DFT (PBE) gives TaP (space group P63/mmc) a D(E) averaged from about 0.2 eV below to about 0.2 eV above E_F of 0.596 states/eV per atom.
DFT (PBEsol) predicts that ZnO (biaxial ε_∥ = -0.5%, (0001) plane) has an arithmetic mean of the Voigt and Reuss shear moduli of 39.06 GPa, an E_VRH of 107.8 GPa, an elastic modulus C11 of 204.1 GPa, an elastic modulus C12 of 128.8 GPa and an elastic modulus C13 of 114.8 GPa. Experimentally, unstrained ZnO (P63mc) has a shear modulus of 45.6 GPa (ceramic, pore-free) and a Young's modulus of 119 GPa (ceramic, 298 K, 0.5% porosity). Experimentally, unstrained ZnO (wurtzite, P63mc) has a C12 of 117.7 GPa (298 K). Experimentally, unstrained ZnO (zincite, P63mc) has a C11 of 209.7 GPa (single crystal, 298 K) and a C13 of 104 GPa (single crystal, 298 K).